Task: estimate the HSE06@PBE result for Y3TaO7 in Cmmm, #65.
Answer: calculated smallest valence-to-conduction band gap at the same k-point 5.301 eV